Simulation summary

## ordered YPTe<sub>0.75</sub>Se<sub>0.25</sub> (space group Cm)
BLYP results
remark: doubtful: it includes the strain energy of another functional's geometry
mixing energy relative to YPSe and YPTe in the P21/m structure: 16.38 meV atom⁻¹